Calculated properties

ωB97M-V/SMD//B3LYP-D4 run on the aqueous cleavage of the Ge-O bond of Ge(SiH3)3-OH (a cluster model of SiGe) by HF2⁻, 3 further explicit waters, etchant at 1 mol/L, associative path (remark: this method missed its lab check; the change with temperature is unreliable) finished: ΔG‡ at 80 °C (maximum rise in G from the reactants or any prior minimum) = 55.6 kJ/mol, base-10 logarithm of the per-bond Eyring rate in s⁻¹ at 80 °C and an etchant concentration of 1 mol L⁻¹ = 4.6
ωB97M-V/SMD//B3LYP-D4 run on Sn-O bond-breaking step in wet etching of a tin-oxo resist by aqueous HCl (cluster model Sn(OH)3-OSn(OH)2CH3), 3 extra explicit H2O, [preassociated etchant] = 1 M, via initial coordination of the entering group to the metal (remark: this method missed its lab check; the change with temperature is unreliable; the metal has fewer neighbors than in many solids, so may react far more easily than its film; the metal may hold too few waters; ωB97M-V's barriers on metals are below measured ones; forms with a further bridge, which can be much lower, were left out) finished: ΔG‡ at 80 °C (maximum rise in G from the reactants or any prior minimum) = 37.2 kJ/mol, log10 of the pseudo-first-order Eyring rate constant per bond in s⁻¹ at 80 °C and 1 mol/L preassociated etchant = 7.4
ωB97M-V/SMD//B3LYP-D4 run on the aqueous cleavage of the Si-O bond of SiF3-OZr(OH)3 (a cluster model of a silicate of Zr) by F⁻, 3 further explicit waters, etchant at 1 mol/L, associative path (remark: this method missed its lab check; the change with temperature is unreliable; the metal has fewer neighbors than in many solids, so may react far more easily than its film; the metal may hold too few waters; forms with a further bridge, which can be much lower, were left out) finished: ΔG‡ at 80 °C (maximum rise in G from the reactants or any prior minimum) = 38.8 kJ/mol, base-10 logarithm of the per-bond Eyring rate in s⁻¹ at 80 °C and an etchant concentration of 1 mol L⁻¹ = 7.1
ωB97M-V/SMD//B3LYP-D4 run on oxidation of the Si-C bond in Si(OSiH3)(OH)2-CH3 (a low-k organosilicate cluster model) by peroxyacetic acid in aqueous solution, 3 extra explicit H2O, [etchant] = 1 M, multistep oxidation pathway (remark: this method missed its lab check; the change with temperature is unreliable; B3LYP-D4 and ωB97M-V disagree, so the saddle may be misplaced; probably too high, as this functional overestimates saddles with a long O-O bond) finished: ΔG‡ at 80 °C (maximum rise in G from the reactants or any prior minimum) = 172.3 kJ/mol, base-10 logarithm of the per-bond Eyring rate in s⁻¹ at 80 °C and an etchant concentration of 1 mol L⁻¹ = -12.6
ωB97M-V/SMD//B3LYP-D4 run on wet-etch reaction in which liquid water breaks the Si-Si bond of silicon modeled as a Si(OH)3-SiH2SiH3 cluster, associative pathway in pure water, 3 extra explicit H2O (remark: this method missed its lab check; the change with temperature is unreliable) finished: ΔG‡ at 80 °C (maximum rise in G from the reactants or any prior minimum) = 100.2 kJ/mol, log₁₀(k_TST/s⁻¹) per bond (pure H₂O, 80 °C) = -2.0, ΔG‡ at 160 °C (maximum rise in G from the reactants or any prior minimum) = 115.0 kJ/mol, log₁₀(k_TST/s⁻¹) per bond (pure H₂O, 160 °C) = -0.9
ωB97M-V/SMD//B3LYP-D4 run on aqueous oxidation of the Si-H bond of SiH-H on an edge of a ten-atom cage cut from silicon and capped with H, as on a (100) face (a cluster model of silicon) by H2O2 with F⁻, 3 additional explicit water molecules, 1 M preassociated etchant, stepwise oxidation (remark: this method missed its lab check; the change with temperature is unreliable) finished: ΔG‡ at 80 °C (maximum rise in G from the reactants or any prior minimum) = 136.7 kJ/mol, log10 of the pseudo-first-order Eyring rate constant per bond in s⁻¹ at 80 °C and 1 mol/L preassociated etchant = -7.4
ωB97M-V/SMD//B3LYP-D4 run on the aqueous cleavage of the Si-O bond of Si(OH)2-O in the ring Si(OH)2O(SiH2O)4 (a cluster model of SiO2) by HF with H3PO4, 3 further explicit waters, etchant at 1 mol/L, its parts already together, associative path (remark: this method missed its lab check; the change with temperature is unreliable) finished: ΔG‡ at 80 °C (maximum rise in G from the reactants or any prior minimum) = 56.4 kJ/mol, log10 of the pseudo-first-order Eyring rate constant per bond in s⁻¹ at 80 °C and 1 mol/L preassociated etchant = 4.5, ΔG‡ at 160 °C (maximum rise in G from the reactants or any prior minimum) = 74.0 kJ/mol, log10 of the pseudo-first-order Eyring rate constant per bond in s⁻¹ at 160 °C and 1 mol/L preassociated etchant = 4.0
ωB97M-V/SMD//B3LYP-D4 run on bond-breaking attack by aqueous HF, with H3O⁺ present, on the Hf–O bond of the Hf-silicate model cluster HfF3–OSi(OH)3, 3 extra explicit H2O, [preassociated etchant] = 1 M, via initial coordination of the entering group to the metal (remark: this method missed its lab check; the change with temperature is unreliable; B3LYP-D4 and ωB97M-V disagree, so the saddle may be misplaced; the metal has fewer neighbors than in many solids, so may react far more easily than its film; the metal may hold too few waters; ωB97M-V's barriers on metals are below measured ones; forms with a further bridge, which can be much lower, were left out) finished: ΔG‡ at 80 °C (maximum rise in G from the reactants or any prior minimum) = 26.3 kJ/mol, log10 of the pseudo-first-order Eyring rate constant per bond in s⁻¹ at 80 °C and 1 mol/L preassociated etchant = 9.0
ωB97M-V/SMD//B3LYP-D4 run on aqueous cleavage of the Si-O bond of Si(CH3)2-O in the ring Si(CH3)2O(SiH2O)3 (a cluster model of a low-k organosilicate) by acid hydrolysis with H3O⁺, 1 M etchant, 3 more waters treated explicitly, associative channel (remark: this method missed its lab check; the change with temperature is unreliable; probably too high, as the hydronium must stay beside the bond) finished: ΔG‡ at 80 °C (maximum rise in G from the reactants or any prior minimum) = 110.7 kJ/mol, base-10 logarithm of the per-bond Eyring rate in s⁻¹ at 80 °C and an etchant concentration of 1 mol L⁻¹ = -3.5, ΔG‡ at 160 °C (maximum rise in G from the reactants or any prior minimum) = 126.0 kJ/mol, base-10 logarithm of the per-bond Eyring rate in s⁻¹ at 160 °C and an etchant concentration of 1 mol L⁻¹ = -2.2
ωB97M-V/SMD//B3LYP-D4 run on Ge–Ge bond-breaking reaction of N(CH3)4⁺/OH⁻ with Ge(GeH3)3-GeH3, a cluster model for germanium, in water, 3 more waters included explicitly, 1 mol dm⁻³ etchant with its components already associated, proceeds directly with no adduct (remark: this method missed its lab check; the change with temperature is unreliable; ωB97M-V's barriers for Ge and SiGe are far above those from measured etch rates) finished: ΔG‡ at 80 °C (maximum rise in G from the reactants or any prior minimum) = 120.9 kJ/mol, log10 of the pseudo-first-order Eyring rate constant per bond in s⁻¹ at 80 °C and 1 mol/L preassociated etchant = -5.0
ωB97M-V/SMD//B3LYP-D4 run on aqueous acid hydrolysis with H3O⁺ of the Ge–O bond of GeF3–OSi(OH)3 (cluster model of Ge silicate), 1 M etchant, 3 more waters treated explicitly, associative channel (remark: this method missed its lab check; the change with temperature is unreliable) finished: ΔG‡ at 80 °C (maximum rise in G from the reactants or any prior minimum) = 48.0 kJ/mol, base-10 logarithm of the per-bond Eyring rate in s⁻¹ at 80 °C and an etchant concentration of 1 mol L⁻¹ = 5.8, ΔG‡ at 160 °C (maximum rise in G from the reactants or any prior minimum) = 65.6 kJ/mol, base-10 logarithm of the per-bond Eyring rate in s⁻¹ at 160 °C and an etchant concentration of 1 mol L⁻¹ = 5.0
ωB97M-V/SMD//B3LYP-D4 run on HF2⁻ attack on a GeH2(SiH3)-SiH3 cluster representing SiGe with Ge–Si bond rupture in aqueous medium, 2 additional explicit water molecules, 1 M etchant, direct pathway without adduct formation (remark: this method missed its lab check; the change with temperature is unreliable; ωB97M-V's barriers for Ge and SiGe are far above those from measured etch rates) finished: ΔG‡ at 80 °C (maximum rise in G from the reactants or any prior minimum) = 163.5 kJ/mol, base-10 logarithm of the per-bond Eyring rate in s⁻¹ at 80 °C and an etchant concentration of 1 mol L⁻¹ = -11.3
ωB97M-V/SMD//B3LYP-D4 run on Si(OH)3-NHSiH3 + H3O⁺ acid hydrolysis reaction in water (Si–N cleavage, silicon nitride cluster model), 1 M etchant, 6 more waters treated explicitly, associative channel (remark: this method missed its lab check; the change with temperature is unreliable; ωB97M-V's Si-N barriers are far below those from measured etch rates) finished: ΔG‡ at 80 °C (maximum rise in G from the reactants or any prior minimum) = 45.9 kJ/mol, base-10 logarithm of the per-bond Eyring rate in s⁻¹ at 80 °C and an etchant concentration of 1 mol L⁻¹ = 6.1, ΔG‡ at 160 °C (maximum rise in G from the reactants or any prior minimum) = 62.6 kJ/mol, base-10 logarithm of the per-bond Eyring rate in s⁻¹ at 160 °C and an etchant concentration of 1 mol L⁻¹ = 5.4
ωB97M-V/SMD//B3LYP-D4 run on Si–Si bond scission by NH2O⁻ in water for the silicon model cluster SiF3–SiH3, 1 M etchant, 3 more waters treated explicitly, associative channel (remark: this method missed its lab check; the change with temperature is unreliable) finished: ΔG‡ at 80 °C (maximum rise in G from the reactants or any prior minimum) = 47.3 kJ/mol, base-10 logarithm of the per-bond Eyring rate in s⁻¹ at 80 °C and an etchant concentration of 1 mol L⁻¹ = 5.9
ωB97M-V/SMD//B3LYP-D4 run on H3O⁺-assisted cleavage of the Si–Ge bond by HF in water for the Si(GeH3)2(OH)-GeH3 cluster model of SiGe, associative mechanism, 3 additional explicit waters, preformed etchant complex at 1 mol/L (remark: this method missed its lab check; the change with temperature is unreliable; ωB97M-V's barriers for Ge and SiGe are far above those from measured etch rates) finished: ΔG‡ at 80 °C (maximum rise in G from the reactants or any prior minimum) = 114.0 kJ/mol, log10 of the pseudo-first-order Eyring rate constant per bond in s⁻¹ at 80 °C and 1 mol/L preassociated etchant = -4.0
ωB97M-V/SMD//B3LYP-D4 run on Ge–O scission by OH⁻(aq) in the Ge(OH)3-OSiH3 cluster representing the oxide of SiGe, 1 M etchant, 6 more waters treated explicitly, associative channel (remark: this method missed its lab check; the change with temperature is unreliable) finished: ΔG‡ at 80 °C (maximum rise in G from the reactants or any prior minimum) = 32.9 kJ/mol, base-10 logarithm of the per-bond Eyring rate in s⁻¹ at 80 °C and an etchant concentration of 1 mol L⁻¹ = 8.0
ωB97M-V/SMD//B3LYP-D4 run on scission of the silicon–oxygen bond of Si(OH)3-OC2H5, a cluster model of deposited SiO2, by OH⁻ in water, 1 M etchant, 3 more waters treated explicitly, associative channel (remark: this method missed its lab check; the change with temperature is unreliable) finished: ΔG‡ at 80 °C (maximum rise in G from the reactants or any prior minimum) = 51.2 kJ/mol, base-10 logarithm of the per-bond Eyring rate in s⁻¹ at 80 °C and an etchant concentration of 1 mol L⁻¹ = 5.3
ωB97M-V/SMD//B3LYP-D4 run on H3O⁺-assisted cleavage of the Si–Ge bond by HF in water for the SiH3-GeH3 cluster model of SiGe, 3 more waters included explicitly, 1 mol dm⁻³ etchant with its components already associated, proceeds directly with no adduct (remark: this method missed its lab check; the change with temperature is unreliable; ωB97M-V's barriers for Ge and SiGe are far above those from measured etch rates) finished: ΔG‡ at 80 °C (maximum rise in G from the reactants or any prior minimum) = 127.3 kJ/mol, log10 of the pseudo-first-order Eyring rate constant per bond in s⁻¹ at 80 °C and 1 mol/L preassociated etchant = -6.0
ωB97M-V/SMD//B3LYP-D4 run on aqueous cleavage of the Ga-O bond of Ga(OH)2(H2O)-OZn(OH)(H2O)2 (a cluster model of an oxide of In, Ga, Zn or Sn, such as IGZO or ITO) by water, microsolvated by 3 additional waters, hydrolysis in pure water (remark: this method missed its lab check; the change with temperature is unreliable; the metal has fewer neighbors than in many solids, so may react far more easily than its film; the metal may hold too few waters; ωB97M-V's barriers on metals are below measured ones; forms with a further bridge, which can be much lower, were left out) finished: ΔG‡ at 80 °C (maximum rise in G from the reactants or any prior minimum) = 34.0 kJ/mol, log₁₀(k_TST/s⁻¹) per bond (pure H₂O, 80 °C) = 7.8, ΔG‡ at 160 °C (maximum rise in G from the reactants or any prior minimum) = 45.7 kJ/mol, log₁₀(k_TST/s⁻¹) per bond (pure H₂O, 160 °C) = 7.4
ωB97M-V/SMD//B3LYP-D4 run on wet-etch reaction in which liquid water breaks the Si-Si bond of silicon modeled as a SiH(SiH3)2-SiH3 cluster, 1 further explicit water, in pure water, direct path with no adduct (remark: this method missed its lab check; the change with temperature is unreliable; a structure keeps a stray imaginary mode) finished: ΔG‡ at 80 °C (maximum rise in G from the reactants or any prior minimum) = 170.5 kJ/mol, log₁₀(k_TST/s⁻¹) per bond (pure H₂O, 80 °C) = -12.4, ΔG‡ at 160 °C (maximum rise in G from the reactants or any prior minimum) = 181.5 kJ/mol, log₁₀(k_TST/s⁻¹) per bond (pure H₂O, 160 °C) = -8.9
ωB97M-V/SMD//B3LYP-D4 run on reaction of HF and H3O⁺ with Ge(OH)3-GeH3 in water breaking the Ge-Ge bond (cluster model of Ge), associative mechanism, 3 additional explicit waters, preformed etchant complex at 1 mol/L (remark: this method missed its lab check; the change with temperature is unreliable; ωB97M-V's barriers for Ge and SiGe are far above those from measured etch rates) finished: ΔG‡ at 80 °C (maximum rise in G from the reactants or any prior minimum) = 187.3 kJ/mol, log10 of the pseudo-first-order Eyring rate constant per bond in s⁻¹ at 80 °C and 1 mol/L preassociated etchant = -14.8
ωB97M-V/SMD//B3LYP-D4 run on HF2⁻ cleavage of Si-C in SiF3-CF3(aq), a cluster model of a low-κ film as made or after plasma, 1 M etchant, 3 more waters treated explicitly, associative channel (remark: this method missed its lab check; the change with temperature is unreliable) finished: ΔG‡ at 80 °C (maximum rise in G from the reactants or any prior minimum) = 106.2 kJ/mol, base-10 logarithm of the per-bond Eyring rate in s⁻¹ at 80 °C and an etchant concentration of 1 mol L⁻¹ = -2.8
ωB97M-V/SMD//B3LYP-D4 run on aqueous cleavage of the Ga-O bond of Ga(OH)2(H2O)-OZn(OH)(H2O)2 (a cluster model of an oxide of In, Ga, Zn or Sn, such as IGZO or ITO) by H2O2 (keeping its O-O bond), plus 3 explicit H2O, etchant conc. 1 M, route beginning with attachment of the incoming group to the metal (remark: this method missed its lab check; the change with temperature is unreliable; the metal has fewer neighbors than in many solids, so may react far more easily than its film; the metal may hold too few waters; ωB97M-V's barriers on metals are below measured ones; forms with a further bridge, which can be much lower, were left out) finished: ΔG‡ at 80 °C (maximum rise in G from the reactants or any prior minimum) = 36.6 kJ/mol, base-10 logarithm of the per-bond Eyring rate in s⁻¹ at 80 °C and an etchant concentration of 1 mol L⁻¹ = 7.5
ωB97M-V/SMD//B3LYP-D4 run on the aqueous cleavage of the Si-N bond of SiF3-NHSi(CH3)3 (a cluster model of SiCN) by F⁻, 3 further explicit waters, etchant at 1 mol/L, associative path (remark: this method missed its lab check; the change with temperature is unreliable; ωB97M-V's Si-N barriers are far below those from measured etch rates) finished: ΔG‡ at 80 °C (maximum rise in G from the reactants or any prior minimum) = 47.9 kJ/mol, base-10 logarithm of the per-bond Eyring rate in s⁻¹ at 80 °C and an etchant concentration of 1 mol L⁻¹ = 5.8